First-principles data

10^18.55 cm⁻³ B-doped 4H-SiC from growth at 2000 °C and anion share 1 by HSE06 defect energies in mass action => common logarithm of the number of holes per cubic centimeter 17.26, log10 of the compensating charge density in e/cm³ 14.46, dopant supersaturation -0.482 eV